Computed values

Measurements on GaN (P63mc) find a work function of 4.1 eV. PBEsol+D3 predicts that the (001) surface plane of NaCl-type GaN (10.6 Å slab) has a vacuum work function of 4.79 eV.
PBE gives the (010) surface plane of orthorhombic NbSn2 (Fddd, #70) (4.9 Å slab) a vacuum work function of 4.09 eV.